[r2SCAN ΔSCF on r2SCAN+rVV10 geometries] clean (0001) face of Al2O3 in the alpha phase, surface Al atom (bonded to 3 O, and to S of the adsorbate; 0.4 Å above the adsorbate-free surface's top heavy atom) beside adsorbed atomic S, 0.73 nm⁻² coverage (remark: its lab check passed, but had no case like this): core-level Al 2p3/2 binding-energy shift (relative to the substrate's own line) = 0.13 eV, initial-state part of the Al 2p3/2 shift (relative to the substrate's own line) = -0.05 eV, final-state (screening) part of the Al 2p3/2 shift (relative to the substrate's own line) = 0.18 eV